Calculated properties

Compound & Symmetry & Method & Remark & Result \\
\hline
CdZn$_3$O$_4$ (cadmium zinc oxide) & R-3m & DFT-PBEsol & doubtful: the gap is so narrow that the bands may be inverted & hole mass (harmonic mean over directions) 0.740 m_e \\
YFe$_2$S$_3$ (yttrium iron sulfide) & P-3m1 & DFT-r2SCAN & not the ground state & formation energy -1.05 eV/atom \\